Simulation summary

post-perovskite calcium ruthenium trioxide was studied in optB88-vdW, where its density of states N(E) averaged over approximately EF ± 0.4 eV equals 0.739 states/eV per atom.

Within PBEsol, a film with its surfaces parallel to the (0001) planes of Ag3 Sn1 (approximately 7 Å thick, with In on the outermost Sn sites) is found to have a workfunction of 4.48 eV.

Neutral interstitial H (Hᵢ) in orthorhombic Sb3 Sn1 (space group Pmm2, orthorhombic) (Sn-rich environment, 32 atoms per supercell) was studied in HSE06 (remark: doubtful: it includes the strain energy of another functional's geometry), where its formation energy equals 0.71 eV.

an orthorhombic N2 O1 Ta1 Y1(100) slab (space group Pnma, orthorhombic) (11.4 Å thick) was studied in PBEsol, where its valence band maximum below the vacuum level equals 5.56 eV.

A neutral native O interstitial (Oᵢ) in monoclinic La4 N2 O3 (space group C2/m, monoclinic) (calculated in a cell of 45 atoms) was studied in r2SCAN, where its maximum displacement of a host atom from its unrelaxed position equals 0.166 Å.

Within SOGGA, orthorhombic Pd3 W1 (space group Fmmm, orthorhombic) is found to have a calculated VBM–CBM gap of 0.00 eV.

Within PBEsol, monoclinic Cs2 Ge1 Se1 Te1 (space group P2₁/m, monoclinic) is found to have a hole eff. mass (directional harmonic avg.) of 0.501 m0.

Within GAM, RbKAgAs (space group P21/m) is found to have a calculated VBM–CBM gap of 0.91 eV.